Computed values

AlCl₂* → AlCl* + Cl* on the Al-terminated RuAl(100) surface by optB88-vdW//rev-vdW-DF2 (remark: the same calculation in rev-vdW-DF2 missed its lab check) -> Ea from the adsorbed reactant 0.32 eV
the reaction CH3NCH* → CH2NCH* + H* on Si-terminated NiSi2(111) by r2SCAN+rVV10//rev-vdW-DF2 (remark: the same calculation in rev-vdW-DF2 missed its lab check) -> Ea from the adsorbed reactant 1.09 eV